DFT results

| Compound | Symmetry | System | Method | Remark | Energy of the overall reaction per atom removed [eV] |
|---|---|---|---|---|---|
| bare wurtzite ZnO(10-10) | - | reaction Zn* + 2 HCl(g) + en(g) → Zn vacancy holding 2 H + ZnCl2(en)(g) (en = ethylenediamine) at a top Zn atom (originally bonded to 3 O), 1.34 nm² cell | rev-vdW-DF2//r2SCAN+rVV10 | not checked against measurements | -2.76 |
| fluorinated monoclinic HfO2(-111), with 18.3 F per nm² | - | reaction Hf* + 4 F* + 3 Si(CH3)3(OCH3)(g) → Hf vacancy + HfF(OCH3)3(g) + 3 SiF(CH3)3(g) at a top Hf atom (originally bonded to already come out onto the surface, 6.3 Å from its site, and has 6 F), in a rebuilt form of the surface, 1.31 nm² cell | rev-vdW-DF2//r2SCAN+rVV10 | r2SCAN+rVV10 missed its lab check on which materials etch; the surface has many rebuilt forms, and lower ones may exist; the surface is metastable, as it has a lower form | 1.97 |
| fluorine-passivated α-Al$_2$O$_3$(0001) with 15.3 fluorine atoms per nm² | - | reaction Al* + 3 F* + Ga(NMe2)3(g) → Al vacancy + AlF2(NMe2)(g) + GaF(NMe2)2(g) at a top Al atom (originally bonded to 3 O and 3 F), simulation cell with a 1.37 nm² cross-section parallel to the surface | rev-vdW-DF2//r2SCAN+rVV10 | r2SCAN+rVV10 missed its lab check on which materials etch | 4.16 |
| (100)-oriented HfF$_4$ surface | - | reaction Hf* + 4 F* + 2 Si(CH3)3(OCH3)(g) → Hf vacancy + HfF2(OCH3)2(g) + 2 SiF(CH3)3(g) at a top Hf atom (originally bonded to 6 F), simulation cell with a 1.52 nm² cross-section parallel to the surface | RPBE//r2SCAN+rVV10 | r2SCAN+rVV10 missed its lab check on which materials etch | 0.49 |
| fluorinated bixbyite In$_2$O$_3$(111) with 3.4 F/nm² | - | reaction In* + 3 F* + 2 H(Me2amd)(g) → In vacancy + InF(Me2amd)2(g) + 2 HF(g) (Me2amd = N,N'-dimethylacetamidinate) at a top In atom (originally bonded to 3 O and 3 F), simulation cell with a 1.78 nm² cross-section parallel to the surface | HSE06-D3(BJ)//r2SCAN+rVV10 | r2SCAN+rVV10 missed its lab check on which materials etch | 5.25 |
| alpha-AlF$_3$ (01$\bar{1}$2) slab with one surplus AlF$_3$ formula unit on the surface | - | reaction Al* + 3 F* + CO(g) → AlF3(CO)(g) at the added Al atom (originally bonded to 5 F), simulation cell with a 1.92 nm² cross-section parallel to the surface | HSE06-D3(BJ)//r2SCAN+rVV10 | not checked against measurements | 2.50 |
| CoCl$_2$ bulk phase | R-3m | etch reaction CoCl2(s) + 2 H(Me2amd)(g) → Co(Me2amd)2(g) + 2 HCl(g) (Me2amd = N,N'-dimethylacetamidinate) | ωB97M-V//r2SCAN+rVV10 | only r2SCAN+rVV10 has a lab check's verdict; another spin state is close in energy | 3.34 |
| fluorinated β-Ga$_2$O$_3$(010) with 11.6 F/nm² | - | reaction Ga* + 3 F* + CH3OH(g) → Ga vacancy + GaF2(OCH3)(g) + HF(g) at a top Ga atom (originally bonded to 3 F and 2 O), simulation cell with a 1.37 nm² cross-section parallel to the surface | ωB97M-V//r2SCAN+rVV10 | r2SCAN+rVV10 missed its lab check on which materials etch; the surface is metastable, as it has a lower form | 5.11 |
| fluorinated ($\bar{1}$11)-oriented slab of monoclinic HfO$_2$ with 18.3 × 10¹⁴ fluorine atoms per cm² | - | reaction Hf* + 4 F* + Zn(C2H5)2(g) → Hf vacancy + HfF3(C2H5)(g) + ZnF(C2H5)(g) at a top Hf atom (originally bonded to already come out onto the surface, 6.3 Å from its site, and has 6 F), restructured surface, 1.31 nm² supercell | RPBE//r2SCAN+rVV10 | r2SCAN+rVV10 missed its lab check on which materials etch; the surface has many rebuilt forms, and lower ones may exist; the surface is metastable, as it has a lower form | 2.07 |
| HfF4(100) | - | reaction Hf* + 4 F* + C2H6(g) → Hf vacancy + HfF3(C2H5)(g) + HF(g) at a top Hf atom (originally bonded to 6 F), 1.52 nm² cell | RPBE//r2SCAN+rVV10 | r2SCAN+rVV10 missed its lab check on which materials etch | 3.12 |
| (10$\bar{1}$4)-oriented NiCl$_2$ surface | - | reaction Ni* + 2 Cl* + HCOOH(g) → Ni vacancy + NiCl(HCOO)(g) + HCl(g) at a top Ni atom (originally bonded to 5 Cl), simulation cell with a 1.44 nm² cross-section parallel to the surface | HSE06-D3(BJ)//r2SCAN+rVV10 | r2SCAN+rVV10 missed its lab check on which materials etch | 3.56 |
| (110)-oriented ZnF$_2$ surface | - | reaction Zn* + 2 F* + 2 Hacac(g) → Zn vacancy + Zn(acac)2(g) + 2 HF(g) at a top Zn atom (originally bonded to 5 F), simulation cell with a 1.65 nm² cross-section parallel to the surface | r2SCAN+rVV10 | this method missed its lab check on which materials etch | 2.92 |